Computed values

| formula | case | functional | remark | result |
|---|---|---|---|---|
| OH-terminated α-cristobalite SiO$_2$(101) with 4.9 single Si-OH groups per nm² | band of the antisymmetric C-H stretch of CH3 bonded to N (the higher in wavenumber of 2 such; 3 modes per cell) at the reacting site after the step O-H* + HfCp(NMe2)3 → O-Hf(C5H5)(NMe2)2* + HNMe2, slab model with a cell area of 1.6 nm² | rev-vdW-DF2 | such values missed their lab check in r2SCAN+rVV10; the product may have lower forms | intensity-weighted band center in the harmonic approximation 3018 cm-1 |
| otherwise H-covered Si(001)-2×1 | gain peak (mostly the antisymmetric Si-H stretch of SiH3 bonded to Si) in the infrared difference spectrum (after less before, reacting groups only, field normal to the surface, 20 cm-1 line width) of the step Si2H6(g) → Si2H5* + H* (at the two atoms of one dimer (bare Si and bare Ge)), 2.4 nm² cell | r²SCAN+rVV10 | the product may have lower forms | harmonic frequency ω 2211 cm-1 |